Simulation summary

Calculations on MoCo$_2$B$_4$ (Immm) with RPBE + Boltzmann transport (remark: the same calculation in r2SCAN missed its lab check) yield a phonon-limited electrical resistivity along a at 673 K of 31.6 micro-ohm cm, a ρ$_{ph}$ along the b axis at 673 K of 28.0 micro-ohm cm, a ρ$_{ph}$ along the c axis at 673 K of 43.3 micro-ohm cm and a phonon-limited electrical resistivity at 673 K, averaged over directions of 33.2 micro-ohm cm.